DFT results

r2SCAN+rVV10 gives BaYCuTe2Se (space group Cmcm) an electrons per atom (filled shells, Ba 5p) of 6.0, a band centre from the valence band top (filled shells, Ba 5p) of -13.46 eV, an electrons per atom (filled shells, Y 4d) of 1.9, an electrons per atom (filled shells, Cu 3d) of 9.8, a band centre from the valence band top (filled shells, Cu 3d) of -2.02 eV and an electrons per atom (filled shells, Te 5s) of 1.8. r2SCAN+U predicts that triclinic Bi2InMnO6 (space group P1) has a quadrupole coupling size (In) of 107 MHz and a highest NQR line (In) of 17.2 MHz. DFT (r2SCAN) gives orthorhombic Ba3Na2Pd (space group Cmmm) a mean Bader basin volume (Na) of 48.4 Å³, a mean Bader basin volume (Ba) of 48.2 Å³ and a mean Bader basin volume (Pd) of 45.5 Å³. DFT (r2SCAN) predicts that ScTiSi2 (space group Amm2) has a plasma frequency of 3.13 eV, a rms Fermi velocity of 3.77 ×10⁵ m/s, a resistivity times mean free path of 19.3 ×10⁻¹⁶ Ω m², a lowest plasma frequency of 2.45 eV, a highest plasma frequency of 4.04 eV and a resistivity times mean free path along best axis of 11.4 ×10⁻¹⁶ Ω m².